Simulation summary

We ran non-spin-polarized r2SCAN+rVV10//rev-vdW-DF2 in VASP on the reaction cod* → cyclo[CH2CH2CHCHCH2CHCHCH]* + H* on IrAl(110) (cod: 1,5-cyclooctadiene) (remark: the same calculation in rev-vdW-DF2 missed its lab check; these minima needn't be the lowest) and found that its forward barrier from the local minimum just before the transition state is 0.820 eV and its reverse barrier from the local minimum just after the transition state is 0.663 eV.
When interstitial O in monoclinic HfO2 (P21/c) (charge 0, at a 3-fold site of O, C1 symmetry, local vibrational mode: the only one, mainly a stretch of O-O) is calculated with r2SCAN meta-GGA (remark: its lab check passed, but had no case like this), the isotope shift of the harmonic wavenumber (¹⁸O in place of ¹⁶O at the defect's O) is -25.2 cm-1 and the isotope shift of the harmonic wavenumber (¹⁸O in place of ¹⁶O at an O 1.48 Å from the defect's O) is -26.2 cm-1.
When H abstraction from Si₂H₆* forming SiH₃SiH₂* and H* on Ru(0001) functionalized with 1.9 acac per nm² (1.59 nm² cell, acac: acetylacetonate) is calculated with harmonic transition-state theory on RPBE//rev-vdW-DF2 (remark: an adsorbate has partly split; it may split as it lands), the log10 of the forward rate constant in s⁻¹ (200 °C) is 12.9, the log10 of the forward rate constant in s⁻¹ (300 °C) is 12.9 and the log10 of the forward rate constant in s⁻¹ (400 °C) is 13.0.
We ran r2SCAN meta-GGA on a Sn dopant on a Si site in hafnon (hafnium(IV) silicate) and found that its distance from the Sn atom to its nearest neighbour, O (charge 0) is 1.89 Å, its displacement of the Sn atom from the lattice site (charge 0) is 0.00 Å, its distance from the Sn atom to its nearest neighbour, O (charge -2) is 2.06 Å and its displacement of the Sn atom from the lattice site (charge -2) is 0.63 Å.
We ran r2SCAN + a Boltzmann size-effect model on CsCl-type ScPd ((110) single crystal, in-plane transport perpendicular to [001], fully diffuse surface scattering (p = 0)) (remark: not checked against measurements; its bulk resistivity comes from a calculation that missed its lab check) and found that its thin-film resistivity at 295 K (5 nm thick) is 21.7 μΩ cm, its thin-film resistivity at 295 K (10 nm thick) is 15.7 μΩ cm and its thin-film resistivity at 295 K (20 nm thick) is 12.8 μΩ cm.
We ran r2SCAN+rVV10 on one NH3 molecule in amorphous SiCN:H with a hydrogen content of 21 at.% (simulation cell Si₄₆N₃₂C₂₆H₂₈) (diffusion-path bottleneck for a single cell, surrounding ring of 11 Si, 5 C and 6 N, nearest atom of the undisturbed glass 1.79 Å from the centre, closest gas–glass pair H–N at 1.85 Å, evaluated at the transition state) (remark: the glass is a bond-switching model; for the intact gas, which may also react with the glass) and found that its harmonic wavenumber of the guest with the glass held still (highest mode) is 3500 cm-1, its harmonic wavenumber of the guest with the glass held still (2nd highest mode) is 3470 cm-1, its harmonic wavenumber of the guest with the glass held still (3rd highest mode) is 3380 cm-1, its harmonic wavenumber of the guest with the glass held still (4th highest mode) is 1680 cm-1, its harmonic wavenumber of the guest with the glass held still (5th highest mode) is 1640 cm-1 and its harmonic wavenumber of the guest with the glass held still (6th highest mode) is 1140 cm-1.
We ran PBE0-D3(BJ)//ωB97X-D3(BJ) on gaseous GeFI (name: fluoroiodogermylene) and found that its vertical ionization energy is 9.69 eV.
We ran PBE0-D3(BJ)/SMD//B3LYP-D4 with 12 explicit outer waters on the aqueous complexation reaction [Al(H₂O)₆]³⁺ + NO₃⁻ = [Al(NO₃)(H₂O)₅]²⁺ + H₂O (ligand, in any protonation state: nitrate) (remark: the same calculation in ωB97M-V/SMD missed its lab check; the method's mean absolute error on like measurements is 2.2 log units) and found that its log10 of the binding constant at 25 °C is 0.1.